DFT results

α-quartz SiO$_2$(10-10) surface with 7.6 vicinal Si-OH groups per nm², etch step (*O)3SiF + HF(g) → (*O)2SiF2 + *OH (HF breaking the Si-O back bond, with a neighbouring group of the surface as the proton's relay), 1.31 nm² cell; r²SCAN+rVV10 (remark: charges from the smooth valence density); summed Bader partial charge of the atoms supplied by the gas (transition state) -0.12 e; sum of the Bader charges of the atoms from the gas phase (products adsorbed) -0.15 e